Simulation summary

amorphous In-Ga-O with In:Ga = 1:5, Ga atom (bonded to 4 O; 3.85 Å from the defect) at an O vacancy holding two H (charge 0; as two H on metals; the missing O was bonded to 3 Ga; nearest metals Ga at 2.0 Å, Ga at 2.1 Å, Ga at 2.5 Å, Ga at 3.4 Å and In at 3.5 Å) by r2SCAN meta-GGA (remark: such values missed their lab check; a learned potential made the glass; the sign means little, as η is near 1) => ⁷¹Ga C_Q -13.7 MHz, EFG tensor asymmetry 0.97
amorphous Ga-Zn-O with Ga:Zn = 1:1, Ga atom (bonded to 4 O; 3.17 Å from the defect) at an O vacancy holding one H (charge +1; as H on metal; the missing O was bonded to 1 Ga and 3 Zn; nearest metals Ga at 1.9 Å, Zn at 2.1 Å, Zn at 2.7 Å, Ga at 2.8 Å and Zn at 3.1 Å) by r2SCAN meta-GGA (remark: such values missed their lab check; a learned potential made the glass; the sign means little, as η is near 1) => ⁷¹Ga C_Q 14.1 MHz, EFG tensor asymmetry 0.98
amorphous In-Ga-O with In:Ga = 1:2, Ga atom (bonded to 4 O; to 5 O without the defect; 2.27 Å from the defect) at an O vacancy holding one H (charge +1; as H on metal; the missing O was bonded to 3 Ga; nearest metals Ga at 1.9 Å, Ga at 2.3 Å, Ga at 2.7 Å, Ga at 2.9 Å and Ga at 2.9 Å) by r2SCAN meta-GGA (remark: such values missed their lab check; a learned potential made the glass) => ⁷¹Ga C_Q 24.6 MHz, EFG tensor asymmetry 0.41
In-Ga-Zn oxide (amorphous, 5:1:3 metal atomic ratio), Ga atom (bonded to 4 O; 2.65 Å from the defect) at an O vacancy holding one H (charge +1; as H on metal; the missing O was bonded to 2 In and 2 Zn; nearest metals Zn at 1.9 Å, Zn at 2.0 Å, In at 2.2 Å, In at 2.4 Å and Ga at 3.3 Å) by LAK on r2SCAN geometries (remark: such values missed their lab check; a learned potential made the glass) => ⁷¹Ga C_Q 8.5 MHz
InGaZnO₄ (amorphous, low density, 4.75 g/cm³), Ga atom (bonded to 4 O; 3.68 Å from the defect) at an O vacancy holding two H (charge 0; as two H on metals; the missing O was bonded to 1 In and 3 Zn; nearest metals Zn at 1.8 Å, In at 1.9 Å, Zn at 2.0 Å, Zn at 3.2 Å and Zn at 3.2 Å) by HSE06 on r2SCAN geometries (remark: such values missed their lab check; a learned potential made the glass; includes a lasting rearrangement of the glass) => ⁷¹Ga C_Q 27.1 MHz
In-Ga-Zn oxide (amorphous, 1:2:1 metal atomic ratio), Ga atom (bonded to 5 O at 1.84 to 1.94 Å), non-defective cell, melt-quench realization 6 by r2SCAN meta-GGA (remark: such values missed their lab check; a learned potential made the glass) => ⁷¹Ga C_Q 8.0 MHz, EFG tensor asymmetry 0.65
Ga₂O₃ with an amorphous structure, Ga atom (bonded to 5 O; 3.63 Å from the defect) at interstitial H (charge +1; as a hydroxyl; nearest metals Ga at 2.3 Å, Ga at 2.4 Å, Ga at 2.7 Å, Ga at 2.7 Å and Ga at 3.0 Å) by LAK on r2SCAN geometries (remark: such values missed their lab check; a learned potential made the glass) => ⁷¹Ga C_Q -12.4 MHz
amorphous Ga-Zn oxide (Ga:Zn = 2:1), Ga atom (bonded to 4 O; 2.00 Å from the defect) at an O vacancy (charge +2; the missing O was bonded to 2 Ga and 1 Zn; nearest metals Ga at 2.0 Å, Ga at 2.3 Å, Zn at 2.5 Å, Ga at 3.1 Å and Ga at 3.4 Å) by LAK on r2SCAN geometries (remark: such values missed their lab check; a learned potential made the glass; includes a lasting rearrangement of the glass) => ⁷¹Ga C_Q 21.2 MHz
In-Ga-Zn oxide (amorphous, 1:4:1 metal atomic ratio), Ga atom (bonded to 4 O; 3.16 Å from the defect) at an O vacancy (charge 0; the missing O was bonded to 2 Ga; nearest metals Ga at 1.7 Å, Ga at 1.7 Å, Zn at 2.7 Å, Ga at 2.9 Å and Zn at 3.1 Å) by LAK on r2SCAN geometries (remark: such values missed their lab check; a learned potential made the glass) => ⁷¹Ga C_Q -22.1 MHz
amorphous Ga-Zn-O with Ga:Zn = 5:1, Ga atom (bonded to 5 O; 3.94 Å from the defect) at interstitial H (charge +1; as a hydroxyl; nearest metals Ga at 2.3 Å, Zn at 2.3 Å, Ga at 2.7 Å, Ga at 3.0 Å and Ga at 3.6 Å) by HSE06 on r2SCAN geometries (remark: such values missed their lab check; a learned potential made the glass) => ⁷¹Ga C_Q -18.0 MHz
amorphous In-Ga oxide (In:Ga = 1:1), Ga atom (bonded to 4 O; 3.49 Å from the defect) at an O vacancy (charge +2; the missing O was bonded to 3 In and 1 Ga; nearest metals In at 2.0 Å, In at 2.1 Å, Ga at 2.3 Å, In at 2.5 Å and Ga at 3.3 Å) by r2SCAN meta-GGA (remark: such values missed their lab check; a learned potential made the glass) => ⁷¹Ga C_Q -17.6 MHz, EFG tensor asymmetry 0.11
amorphous In-Ga oxide (In:Ga = 3:1), Ga atom (bonded to 4 O at 1.81 to 1.93 Å), defect-free, quenched sample 5 by r2SCAN meta-GGA (remark: such values missed their lab check; a learned potential made the glass; the sign means little, as η is near 1) => ⁷¹Ga C_Q 17.5 MHz, EFG tensor asymmetry 0.91